DFT results

harmonic transition-state theory on RPBE//rev-vdW-DF2 predicts that BH₃(ads) → BH₂(ads) + H(ads) on the Co(0001) surface has a log10 k_fwd (s⁻¹) at 200 °C of 11.3, a log10 k_fwd (s⁻¹) at 300 °C of 11.7, a log10 k_fwd (s⁻¹) at 400 °C of 12.0, a lg(k_rev/s⁻¹) at 300 °C, site-normalised, unit coverages of 10.9 and a log10 of the reactive uptake coefficient per gas-surface collision at T = 300 °C of 0.0.

harmonic transition-state theory on r2SCAN+rVV10//rev-vdW-DF2 gives the reaction CCHCHCHC(C)CHC* + O* → CCHC(C)CHCCHC* + OH* on the Ru(101̄1) surface (remark: the same calculation in rev-vdW-DF2 missed its lab check on barriers) a log10 k_fwd (s⁻¹ per site, unit coverages) at 200 °C of -1.7, a log10 k_fwd (s⁻¹ per site, unit coverages) at 300 °C of 0.9, a log10 k_fwd (s⁻¹ per site, unit coverages) at 400 °C of 2.8 and a lg(k_rev/s⁻¹) at 300 °C, site-normalised, unit coverages of 1.6.

harmonic transition-state theory on optB88-vdW//rev-vdW-DF2 gives the reaction CCHCHC* → CHCHC* + C* on Mo/Si-terminated tetragonal MoSi2(110) (remark: the same calculation in rev-vdW-DF2 missed its lab check on barriers; the surface itself rearranges; a much lower path may exist) a log10 k_fwd (s⁻¹) at 200 °C of -5.7, a log10 k_fwd (s⁻¹) at 300 °C of -2.3, a log10 k_fwd (s⁻¹) at 400 °C of 0.0 and a lg(k_rev/s⁻¹) at 300 °C, site-normalised, unit coverages of -3.3.

harmonic transition-state theory on rev-vdW-DF2 predicts that the elementary step *HF → *F + *H on the Al/Co-terminated (110) surface of CoAl (remark: this method missed its lab check on barriers) has a log10 k_fwd (s⁻¹) at 200 °C of 11.6, a log10 k_fwd (s⁻¹) at 300 °C of 11.6, a log10 k_fwd (s⁻¹) at 400 °C of 11.6, a lg(k_rev/s⁻¹) at 300 °C, site-normalised, unit coverages of 0.5 and a log10 of the reactive uptake coefficient per gas-surface collision at T = 300 °C of -0.4.

harmonic transition-state theory on r2SCAN+rVV10//rev-vdW-DF2 gives the reaction MoO(C2H5)F3* → MoO(C2H4)F3* + H* on Mo(110) (remark: the same calculation in rev-vdW-DF2 missed its lab check on barriers) a log10 k_fwd (s⁻¹) at 200 °C of 6.4, a log10 k_fwd (s⁻¹) at 300 °C of 7.5, a log10 k_fwd (s⁻¹) at 400 °C of 8.3 and a lg(k_rev/s⁻¹) at 300 °C, site-normalised, unit coverages of -0.3.

harmonic transition-state theory on RPBE//rev-vdW-DF2 predicts that the reaction CFC(O)CCO* → CFCO* + CCO* on Cu(111) has a log10 k_fwd (s⁻¹) at 200 °C of 7.0, a log10 k_fwd (s⁻¹) at 300 °C of 8.1, a log10 k_fwd (s⁻¹) at 400 °C of 8.9 and a lg(k_rev/s⁻¹) at 300 °C, site-normalised, unit coverages of 8.3.

harmonic transition-state theory on r2SCAN+rVV10//rev-vdW-DF2 predicts that the reaction Ti(CH3)* → Ti* + CH3* on Si-terminated C54-TiSi2(111) (remark: the same calculation in rev-vdW-DF2 missed its lab check on barriers) has a log10 k_fwd (s⁻¹) at 200 °C of 7.1, a log10 k_fwd (s⁻¹) at 300 °C of 7.9, a log10 k_fwd (s⁻¹) at 400 °C of 8.4 and a lg(k_rev/s⁻¹) at 300 °C, site-normalised, unit coverages of 10.2.

harmonic transition-state theory on RPBE//rev-vdW-DF2 predicts that the reaction Ni(tmeda)Cl* → Ni(tmeda)* + Cl* on Si-terminated NiSi2(111) (tmeda: tetramethylethylenediamine) (remark: the barrier may be far too high, as the path may not begin at the reactant's lowest pose) has a log10 k_fwd (s⁻¹) at 200 °C of 13.0, a log10 k_fwd (s⁻¹) at 300 °C of 13.1, a log10 k_fwd (s⁻¹) at 400 °C of 13.1 and a lg(k_rev/s⁻¹) at 300 °C, site-normalised, unit coverages of 8.1.